Computed values

CH3O adsorbed on Si-terminated NbSi2(10-12) precovered with 15.6 Si per nm², 1.53 nm² cell / rev-vdW-DF2 (remark: the surface itself rearranges; the layer rearranges into a lower form than its reference; an adsorbed state may be short-lived; the layer has a lower arrangement that the search missed; the layer is metastable) / minimum bond length from adsorbed-species oxygen to surface silicon: 1.66 Å / carbon–hydrogen bond length in the adsorbate: 1.10 Å / carbon–oxygen bond length in the adsorbate: 1.43 Å